Computed values

* rhombohedral Cu6Ag (space group No. 148): GGA-PBEsol (remark: without LO-TO splitting) highest Γ-point phonon frequency 232 cm-1
* CsAcSSe (space group R3m), neutral Cu interstitial, 28-atom cell: r²SCAN calculated maximum bandgap in the neighbourhood of the Fermi energy 2.746 eV, calculated energy separation between the highest filled and lowest empty states 0.000 eV